When the reaction [Co(NH3)3(H2O)3]²⁺ + NH3 ⇌ [Co(NH3)4(H2O)2]²⁺ + H2O in aqueous solution is calculated with PBE0-D3(BJ)/SMD//B3LYP-D4 with no outer waters (remark: the same calculation in ωB97M-V/SMD missed its lab check; the method's mean absolute error on like measurements is 8.8 log units), the log10 of the binding constant at 25 °C is 4.7. We ran r2SCAN+rVV10 on a vacancy of O at the 180° domain wall on (10-10) in wurtzite ZnO (the zigzag inversion boundary IDB*, charge +2, one defect per 201 Å² of wall) (remark: not checked against measurements; uncorrected for its images' field, which can attract the wall) and found that its binding energy to the wall (positive if they attract) is 0.290 eV and its size of its energy difference between the two domains is 0.001 eV.